When a (010)-oriented marcasite-type osmium ditelluride surface (12.8 Å thick) is calculated with DFT-r2SCAN, the average nearest-neighbor distance is 2.600 Å, the slab thickness between the outermost nuclei is 11.48 Å and the closest atom–atom distance is 2.507 Å.
We ran HSE12s on a (001)-oriented SnSrRb$_2$Te$_4$ surface [I-42m] (11.9 Å thick) and found that its ionization potential is 5.49 eV.
When Al substituting for In in Ca2OsInO6 [P21/c] (1 in 4) is calculated with DFT-r2SCAN (remark: not the ground state; doubtful: two programs disagree under PBEsol), the energy of substitution is -3.14 eV.
When ZnCd$_2$S$_3$ [Cc] is calculated with DFT-PBEsol, the formation energy per atom is -0.68 eV/atom.
When a (110)-oriented IrNb$_4$Ti$_4$ surface [I4/mmm] (13.6 Å thick) is calculated with DFT-HSE06, the vacuum work function is 4.88 eV.
When Hf3PtS8 [P2/m] is calculated with rVV10, the volume per atom is 22.0 Å3/atom.
When Al$_4$NiPt$_3$ [P4/mmm] is calculated with r²SCAN+rVV10 (remark: doubtful: it includes the strain energy of another functional's geometry), the formation energy per atom is -0.91 eV/atom.
We ran DFT-PBEsol on the (0001) surface of Pd3Zn2Al2 [R-3m] (6.8 Å film) and found that its vacuum work function is 4.17 eV.